DFT results

[transition-state theory on r2SCAN+rVV10] amorphous SiO2 surface bearing 4.1 OH groups per nm², reaction O-H* + Ru(PhEt)(Et-chd) → O-Ru(PhEt)(Et-chd·H)* (Ru(PhEt)(Et-chd) = (1-ethyl-1,4-cyclohexadiene)(ethylbenzene)ruthenium), supercell area 1.45 nm², p_gas = 10 Pa (remark: this method missed its lab check on sticking probabilities; a higher saddle may lie on the way; a lower path may exist; an approximate top, which may be no true saddle; one patch of a glass that a learned potential made; the adsorbed and transition states count from slightly different forms of the surface; the product can fall back, so it assumes a further step that takes 1 s; the slab has a lower form): lg(r_net / s⁻¹) per site, competing pathways excluded, T = 150 °C = -0.2, lg(r_net / s⁻¹) per site, competing pathways excluded, T = 250 °C = -3.3, lg(r_net / s⁻¹) per site, competing pathways excluded, T = 350 °C = -5.4, lg(r_net / s⁻¹) per site, competing pathways excluded, T = 450 °C = -7.0
[transition-state theory on optB88-vdW//r2SCAN+rVV10] bare Mo(110), reaction Ru(EtCp)2 → C14H17Ru* + H* (by C-H scission; Ru(EtCp)2 = bis(ethylcyclopentadienyl)ruthenium) at a full inhibitor layer of acetic acid (bound by AcOH → C2H3O* + O* + ½ H2; 3.9 per nm²), less one molecule per cell,, 1.54 nm² cell, gas at 10 Pa (remark: not checked against measurements; assumes that the H is carried off; with estimated vibrations): lg(r_net / s⁻¹) per site, competing pathways excluded, T = 150 °C = 2.8, lg(r_net / s⁻¹) per site, competing pathways excluded, T = 250 °C = 2.7, lg(r_net / s⁻¹) per site, competing pathways excluded, T = 350 °C = 2.1
[transition-state theory on ωB97M-V//r2SCAN+rVV10] amorphous Al2O3 with 7.2 OH per nm², reaction Hthd → thd* + H* (by O-H scission; Hthd = 2,2,6,6-tetramethyl-3,5-heptanedione (enol)), 2.22 nm² cell, gas at 10 Pa (remark: r2SCAN+rVV10 missed its lab check on sticking probabilities; one patch of a glass that a learned potential made; the product can fall back, so it assumes a further step that takes 1 s; the slab has a lower form; with estimated vibrations): lg(r_net / s⁻¹) per site, competing pathways excluded, T = 150 °C = -12.0, lg(r_net / s⁻¹) per site, competing pathways excluded, T = 250 °C = -10.6, lg(r_net / s⁻¹) per site, competing pathways excluded, T = 350 °C = -11.3, lg(r_net / s⁻¹) per site, competing pathways excluded, T = 450 °C = -11.9
[transition-state theory on r2SCAN+rVV10] bare W(110), reaction benzotriazole → C6H4N3* + H* (by C-H scission), 1.13 nm² cell, gas at 10 Pa (remark: this method missed its lab check on sticking probabilities; assumes that the H is carried off; with estimated vibrations): lg(r_net / s⁻¹) per site, competing pathways excluded, T = 150 °C = 4.4, lg(r_net / s⁻¹) per site, competing pathways excluded, T = 250 °C = 4.3, lg(r_net / s⁻¹) per site, competing pathways excluded, T = 350 °C = 4.3, lg(r_net / s⁻¹) per site, competing pathways excluded, T = 450 °C = 4.3